Computed values

Calculations on SiMeCl3 adsorbed on fluorinated α-Al2O3(0001), with 15.3 bridging F per nm² (molecular adsorption, coverage 0.73 nm⁻²) with r²SCAN+rVV10 yield an adsorption-induced deformation energy of the surface of 0.00 eV, a ΔE_def of the adsorbate of 0.00 eV, an E_int between the deformed adsorbate and surface of -0.33 eV and an E_ads,nl (nonlocal dispersion part of the adsorption energy) of -0.26 eV.
Calculations on HfCl₄/α-cristobalite SiO₂(101) with 4.9 OCH₃ nm⁻² (molecular adsorption, coverage 0.61 nm⁻²) with r²SCAN+rVV10 (remark: distant slab atoms move, so it may depend on the cell's size) yield an adsorption-induced deformation energy of the surface of 0.61 eV, a ΔE_def of the adsorbate of 1.04 eV, an E_int between the deformed adsorbate and surface of -2.72 eV, an E_ads,nl (nonlocal dispersion part of the adsorption energy) of -0.60 eV, a change in zero-point vibrational energy on adsorption of 0.02 eV and a maximum harmonic frequency of the adsorbate of 365 1/cm.
Calculations on SiMe3F adsorbed on bare Si(100), with buckled dimers (p(2×2)) (molecular adsorption, coverage 0.85 nm⁻²) with r²SCAN+rVV10 (remark: at best metastable, as a reacted form is lower in r2SCAN+rVV10) yield an adsorption-induced deformation energy of the surface of 0.11 eV, a ΔE_def of the adsorbate of 0.15 eV, an E_int between the deformed adsorbate and surface of -0.92 eV and an E_ads,nl (nonlocal dispersion part of the adsorption energy) of -0.28 eV.